DFT results

ZnLaScO4 (I4mm, No. 107); SevenNet-l3i5+D3(BJ) (machine-learned potential); formation energy per atom: -2.64 eV per atom